First-principles data

According to r2SCAN + transition-state theory with r2SCAN vibrations, Pd₂Si (P6̄2m) (stoichiometric crystal) (remark: this method missed its lab check on diffusion in compounds; the vibrations may not be converged with the k-points; the crystal distorts easily, so it may depend on the cell; may be far off, as the crystal is nearly unstable; a lower path may exist) has a common logarithm of the basal-plane net-transport diffusivity (not the tracer value) of palladium in cm²/s at 100 °C of -18.2, a common logarithm of the basal-plane net-transport diffusivity (not the tracer value) of palladium in cm²/s at 300 °C of -14.0, a common logarithm of the basal-plane net-transport diffusivity (not the tracer value) of palladium in cm²/s at 400 °C of -12.7 and a pre-exponential factor of the net-transport (non-tracer) diffusion coefficient of Pd in the basal plane of 3e-06 cm²/s.